DFT results

Q: What does HSE06 hybrid DFT give for BaSrTi2O6 (space group I4mm)?
A: The enthalpy of formation is -3.2 eV/atom.

Task: estimate the r²SCAN+U result for rhombohedral Ni<sub>2</sub>GaSbO<sub>6</sub> (space group R3, rhombohedral).
Answer: calculated bandgap energy 2.2 eV

Q: What does r²SCAN+rVV10 give for orthorhombic K<sub>2</sub>CuP (space group Cmcm, orthorhombic)?
A: The enthalpy of formation is -0.4 eV/atom.

Task: estimate the r²SCAN+rVV10 result for tetragonal Ba<sub>2</sub>Bi (space group I4/mmm, tetragonal).
Answer: atomic volume 44 A^3/atom

Q: What does r2SCAN meta-GGA give for rhombohedral HfNbC<sub>2</sub> (space group R-3m, rhombohedral)?
A: The total magnetic moment per atom is 0.0 μB/atom.

Q: What does r2SCAN meta-GGA give for Cu3SbSe4 (space group I-42m)?
A: The unscreened plasma frequency ω<sub>p</sub> from the r²SCAN functional is 1.79 eV, the r2SCAN resistivity of a square wire of width 8 nm at room temperature is 122.5 uOhm cm, the Ziman resistivity ρ<sub>e</sub>-ph at T = 77 K (r²SCAN) is 13.88 uOhm cm, the Drude relaxation time at room temperature (r2SCAN) is 20.8 fs, the temperature coefficient of the phonon-limited resistivity at room temperature in r2SCAN is 0.350 % per K and the maximum-to-minimum directional resistivity ratio from the r²SCAN functional is 1.46.

Q: What does r2SCAN meta-GGA give for tetragonal RuCu<sub>2</sub>Al<sub>7</sub> (space group P4/mnc, tetragonal)?
A: The enthalpy of formation is -0.3 eV/atom.

Q: What does r2SCAN meta-GGA give for trigonal Ba<sub>3</sub>Lu<sub>2</sub>MoO<sub>9</sub> (space group P-3m1, trigonal)?
A: The theoretical density is 7.42 g/cm^3, the E<sub>hull</sub> (compound itself excluded from the hull) is -21 meV atom⁻¹ and the atomisation energy per atom is 6.27 eV/atom.

Q: What does r2SCAN meta-GGA give for tetragonal Cu<sub>2</sub>InGaTe<sub>4</sub> (space group I-4, tetragonal)?
A: The enthalpy of formation is -0.4 eV/atom.

Q: What does r2SCAN meta-GGA give for the (010) surface of monoclinic MgAg<sub>3</sub>Sn (space group P2<sub>1</sub>/m, monoclinic)?
A: The work function Φ is 4.3 eV.

Q: What does r2SCAN meta-GGA give for L10 MnRh (space group P4/mmm, tetragonal)?
A: The net transport spin polarization along the majority-spin direction is 0.00 %, the ħω_p (minimum over directions) is 3.08 eV, the ω<sub>p</sub> (maximum over directions) is 4.73 eV, the resistivity–mean free path product is 12.1 10⁻¹⁶ Ω m², the ρ<sub>0λ</sub> along the optimal transport axis is 8.9 10⁻¹⁶ Ω m² and the resistivity scaling figure of merit ρ<sub>0</sub> × λ (worst axis) is 22.9 10⁻¹⁶ Ω m².

Q: What does a fit to the RPA's screening (on r²SCAN's bands) give for trigonal BaGeTeO<sub>6</sub> (space group P312, trigonal)?
A: The screening wave vector is 1.39 Å⁻¹.